| formula | symmetry | functional | result |
|---|---|---|---|
| C6H3FeN2O5 | C2/c | r²SCAN+rVV10 | n(Fe 3d) per atom summed over filled states 5.7; DOS-weighted average of E − E_VBM over occupied Fe 3d states -4.91 eV; n(C 2p) per atom summed over filled states 2.1; DOS-weighted average of E − E_VBM over occupied C 2p states -6.51 eV; n(O 2p) per atom summed over filled states 4.7; DOS-weighted average of E − E_VBM over occupied O 2p states -4.55 eV |
| HfBaSe3 | #20 | r²SCAN+rVV10 | n(Ba 5p) per atom summed over filled states 6.0; centroid of the occupied Ba 5p PDOS (EF = 0) -13.59 eV; n(Hf 5d) per atom summed over filled states 2.8; n(Se 4p) per atom summed over filled states 4.8; centroid of the occupied Se 4p PDOS (EF = 0) -2.54 eV |
| RhFeYGe2 | #119 | r²SCAN | n(Ge 4s) per atom summed over filled states 1.3; centroid of the occupied Ge 4s PDOS (EF = 0) -9.62 eV; n(Ge 4p) per atom summed over filled states 3.1; centroid of the occupied Ge 4p PDOS (EF = 0) -3.71 eV |
| Th2ScAl3 | P63/mmc | r²SCAN | n(Al 3p) per atom summed over filled states 2.1; centroid of the occupied Al 3p PDOS (EF = 0) -2.44 eV |
| AlCuNiMn | #216 | r²SCAN | n(Mn 3d) per atom summed over filled states 5.6; centroid of the occupied Mn 3d PDOS (EF = 0) -3.00 eV; n(Ni 3d) per atom summed over filled states 8.9; centroid of the occupied Ni 3d PDOS (EF = 0) -2.14 eV; n(Cu 3d) per atom summed over filled states 9.7; centroid of the occupied Cu 3d PDOS (EF = 0) -3.76 eV |
| Ir4Ni5W | #2 | r²SCAN | n(W 5d) per atom summed over filled states 4.9; centroid of the occupied W 5d PDOS (EF = 0) -3.86 eV; n(Ni 3d) per atom summed over filled states 8.8; centroid of the occupied Ni 3d PDOS (EF = 0) -2.09 eV; n(Ir 5d) per atom summed over filled states 8.0; centroid of the occupied Ir 5d PDOS (EF = 0) -3.65 eV |
| Ni2Ba2Ge2N | #12 | r²SCAN | n(Ge 4p) per atom summed over filled states 3.2; centroid of the occupied Ge 4p PDOS (EF = 0) -2.55 eV; n(N 2p) per atom summed over filled states 4.4; centroid of the occupied N 2p PDOS (EF = 0) -4.16 eV |
| Ce2CdO2Se2 | P42/nmc | r²SCAN | n(Ce 5d) per atom summed over filled states 1.3; DOS-weighted average of E − E_VBM over occupied Ce 5d states -5.16 eV; n(Ce 4f) per atom summed over filled states 1.2; DOS-weighted average of E − E_VBM over occupied Ce 4f states -0.67 eV; n(Cd 4d) per atom summed over filled states 10; DOS-weighted average of E − E_VBM over occupied Cd 4d states -9.98 eV |
| LaGa2Al3 | C2/m | r²SCAN | n(Ga 4p) per atom summed over filled states 2.2; centroid of the occupied Ga 4p PDOS (EF = 0) -3.30 eV; n(Al 3p) per atom summed over filled states 1.9; centroid of the occupied Al 3p PDOS (EF = 0) -4.12 eV |
| C5H8N12O5 | P-1 | r²SCAN+rVV10 | n(N 2p) per atom summed over filled states 3.2; DOS-weighted average of E − E_VBM over occupied N 2p states -4.88 eV |
| Sn2Pd5Rh | #55 | r²SCAN | n(Rh 4d) per atom summed over filled states 8.4; centroid of the occupied Rh 4d PDOS (EF = 0) -1.96 eV; n(Pd 4d) per atom summed over filled states 9.3; centroid of the occupied Pd 4d PDOS (EF = 0) -2.77 eV; n(Sn 5s) per atom summed over filled states 1.4; centroid of the occupied Sn 5s PDOS (EF = 0) -7.55 eV |
| Ag5ScCa4 | #123 | r²SCAN | n(Sc 3d) per atom summed over filled states 1.9; centroid of the occupied Sc 3d PDOS (EF = 0) -1.63 eV; n(Ag 4d) per atom summed over filled states 9.9; centroid of the occupied Ag 4d PDOS (EF = 0) -5.11 eV |